Computed values

ordered In0.5Al0.5As0.5Sb0.5 [R3m], (11-20) surface, slab thickness = 8.8 Å
functional: SevenNet-l3i5 (machine-learned potential)
surface energy: 0.45 J/m²

ZnSnSb2 [P-4m2], (001) surface, slab thickness = 14.1 Å
functional: MACE-MPA-0 (machine-learned potential)
surface energy: 0.11 J/m²

L10 TiGa [P4/mmm], (101) surface, 9.1 Å film
functional: PET-MAD-S 1.6 (machine-learned potential)
surface energy: 1.76 J/m²

Ta2NbGe6 [C222], (001) surface, slab thickness = 6.8 Å
functional: PET-OMAD-S (machine-learned potential)
surface energy: 1.81 J/m²

CdHgSeTe [R3m], (11-20) surface, 9.1 Å film
functional: Stillinger-Weber (force field)
surface energy: 0.56 J/m²

α-Pt2Si, (100) surface, slab thickness = 3.9 Å
functional: DFT-PBEsol
surface energy: 1.80 J/m²

Cd2AsCl [P3m1], (11-20) surface, 4.5 Å film
functional: DFT-PBE
surface energy: 0.08 J/m²

ordered WGe0.5Si1.5 [Amm2], (010) surface, slab thickness = 9.2 Å
functional: DFT-PBE
surface energy: 2.05 J/m²

β-Ga2O3, (100) surface, slab thickness = 11.9 Å
functional: DFT-r2SCAN
surface energy: 0.68 J/m²

ZrMoN2 [P-6m2], (11-20) surface, slab thickness = 6.0 Å
functional: DFT (LDA)
remark: doubtful: it includes the strain energy of another functional's geometry
surface energy: 2.20 J/m²

AuInSn [I4mm], (110) surface, slab thickness = 11.6 Å
functional: DFT-PBE
surface energy: 0.28 J/m²

ScAlN2 [I41/amd], (001) surface, 6.3 Å film
functional: MACE-MPA-0 (machine-learned potential)
surface energy: 1.25 J/m²